Computed values

interstitial fluorine just below the Al/Sc-terminated (111) surface of Al3Sc, F adlayer at 10.3 at./nm² (9 at./cell), most weakly held atom buried at its energetically preferred site 2.15–4.3 Å down, rest of the layer still on the surface | BEEF-vdW on rescaled rev-vdW-DF2 geometries (remark: the same calculation in rev-vdW-DF2 missed its lab check on pure metals; reference state: metastable, as a structure with a displaced host atom lies lower) | energy relative to F on the surface 2.24 eV